Calculations on the interface of InGaAs (In fraction 0.4375) with AlP, pseudomorphic on GaAs(110) with HSE06 + spin-orbit coupling yield a barrier height for electrons going from In0.4375Ga0.5625As to AlP of 0.118 eV, a barrier height for holes going from In0.4375Ga0.5625As to AlP of 1.13 eV, a theoretical band gap Eg of In0.4375Ga0.5625As of 0.804 eV and a theoretical band gap Eg of AlP of 2.05 eV.

Calculations on the interface of SrSnO3 with AgNbO3, pseudomorphic on NdScO3(001) with a dielectric-dependent hybrid + spin-orbit coupling (remark: this method failed a lab check: barrier for electrons) yield a barrier height for electrons going from SrSnO3 to AgNbO3 of -0.777 eV.

With HSE06 + spin-orbit coupling, we obtain for the interface of GaAsSb (Sb fraction 0.75) with AlAs, pseudomorphic on In0.3125Ga0.6875As(001) a barrier height for electrons going from GaAs0.25Sb0.75 to AlAs of -0.167 eV, a barrier height for holes going from GaAs0.25Sb0.75 to AlAs of 1.27 eV, a theoretical band gap Eg of GaAs0.25Sb0.75 of 0.692 eV and a theoretical band gap Eg of AlAs of 1.80 eV.

Calculations on the interface of SiGe (Ge fraction 0.71875) with SiGe (Ge fraction 0.53125), pseudomorphic on Si0.5Ge0.5(001) with HSE06 + spin-orbit coupling yield a barrier height for electrons going from Si0.28125Ge0.71875 to Si0.46875Ge0.53125 of -0.102 eV, a barrier height for holes going from Si0.28125Ge0.71875 to Si0.46875Ge0.53125 of 0.197 eV, a theoretical band gap Eg of Si0.28125Ge0.71875 of 0.870 eV and a theoretical band gap Eg of Si0.46875Ge0.53125 of 0.965 eV.